DFT results

crystal & space group & system & method & remark & result \\
\hline
intermetallic V$_5$Cr$_4$(1 1 0) slab & I4/mmm & t$_{film}$ = 18.4 Å & PET-MAD-S 1.6 (machine-learned potential) & - & specific surface energy 3.1 J/m² \\
barium strontium magnesium arsenide (BaSrMgAs$_2$) & Cmc2$_1$ & (1 1 0) slab, t$_{film}$ = 13.1 Å & DFT (LDA) & - & ionization potential 3.1 eV \\
intermetallic MgPtCu$_4$ & F$\bar{4}$3m & neutral copper vacancy, 24-atom supercell & BEEF-vdW & - & density of states within about 0.4 eV of the Fermi energy 0.354 states/eV per atom \\
intermetallic HfMoGa$_6$ & P4/mmm & neutral gallium-on-molybdenum antisite defect, 32-atom supercell & hybrid DFT (HSE06) & - & density of states within about 0.4 eV of the Fermi energy 0.236 states/eV per atom \\
intermetallic CaHf$_4$Zn$_5$(1 1 0) slab & P4/mmm & t$_{film}$ = 9.4 Å & HSEsol & doubtful: it includes the strain energy of another functional's geometry & specific surface energy 1.6 J/m² \\
MgO & Ibam & - & DFT (r2SCAN) & - & cell parameter a 6.083 Å; lattice parameter b 21.39 Å; c lattice constant 4.167 Å \\
monoclinic Nb$_6$C$_5$ & - & niobium-site lead (site 2 of 2), substituted fraction x = 1/18 & SevenNet-l3i5 (machine-learned potential) & - & substitution energy 5.8 eV \\
vanadium tungsten silicide (VW$_2$Si$_6$) & C222 & (0 0 1) slab, t$_{film}$ = 19.3 Å & HISS & doubtful: it includes the strain energy of another functional's geometry & specific surface energy 2.5 J/m² \\
intermetallic SrAgZn$_2$In & Imm2 & - & HISS & - & density of states within about 0.2 eV of the Fermi energy 0.431 states/eV per atom \\
intermetallic Ta$_4$W$_3$Ru & Pmmm & neutral nitrogen interstitial defect, 32-atom supercell & DFT (r2SCAN) & - & density of states within about 0.4 eV of the Fermi energy 0.470 states/eV per atom \\
intermetallic Mn$_2$FePt$_2$Ni$_7$ & Cmmm & neutral nickel-on-manganese antisite defect, 24-atom supercell & DFT (r2SCAN) & - & average outward displacement of the defect's nearest neighbors -0.022 Å; max. displacement of host atoms 0.028 Å \\
magnesium mercury sulfide (MgHgS$_2$) & R$\bar{3}$m & (11$\bar{2}$0) slab, t$_{film}$ = 3.9 Å & DFT-PBEsol & - & computed smallest direct gap 2.794 eV \\
Ir4Cu & I4/m & (101) surface, 9.6 Å film & vdW-DF-cx & - & density of states within about 0.2 eV of the Fermi energy 1.004 states/eV per atom \\
gold tin antimonide (AuSnSb) & Pbca & - & DFT-PBEsol & - & average volume per atom 25 Å³ per atom \\
M-yttrium orthotantalate & - & tantalum-site gold, substituted fraction x = 1/4 & DFT (r2SCAN) & - & cell parameter a 6.913 Å; lattice parameter b 10.89 Å; c lattice constant 5.062 Å; mean dopant-site bond length (CN = 4) 1.993 Å; volume change per atom 0.365 % \\
Y2Pd6Sb3 & P31m & In substituting for Sb, 1 in 9 & DFT-PBEsol & - & substitution energy 0.5 eV \\